DFT (r2SCAN) gives Nb6CoRh (Pm-3) a formation enthalpy of -0.16 eV/atom.
DFT (r2SCAN) predicts that KMnVF<sub>6</sub> (P312) (-1% (0001) biaxial strain) has a maximum site-projected spin moment of 4.605 μB, a strain energy of 1.103 meV/atom and an average in-plane stress (tensile positive) of -0.893 GPa.
DFT (r2SCAN) gives a two-dimensional structure of vanadium(III) oxide chloride (+2.4% equibiaxial in-plane strain) a magnetic moment per atom of 0.67 Bohr magnetons per atom.
hybrid DFT (HSE06) gives GaSeTe (P1) a theoretical VBM–CBM gap of 1.20 eV.